Calculated properties

F$_5$MoSn (C2/c) by r²SCAN+U shifted to the HSE06 gap -> static refractive index n(0) 1.76, high-frequency relative permittivity 3.08, n(589 nm) 1.80, optical birefringence (λ → ∞) 0.061, optical anisotropy Δn (589 nm) 0.072, Abbe number (ν$_d$) 25
BaAuScTe2Se (Cmcm) by r²SCAN+rVV10 -> m*$_{DOS}$ (electrons) 0.81 m_0, effective conduction band density of states (300 K) 1.8e+19 cm^-3, spacing of the two lowest CBs 0.06 eV, effective mass of a hole (m*$_h$) 0.38 m_0, hole DOS effective mass 0.45 m_0, hole effective density of states (Nv) at 300 K 7.7e+18 cm^-3
Au$_3$In$_2$Sb$_2$ (C2/m) by r2SCAN -> modulus of the antimony nuclear quadrupole coupling e²Qq/h 150 MHz, maximum antimony nuclear quadrupole resonance (NQR) frequency 42.7 MHz
K3Sm(BO3)2 (Pnma) by r2SCAN -> E$_f$ -2.7 eV/atom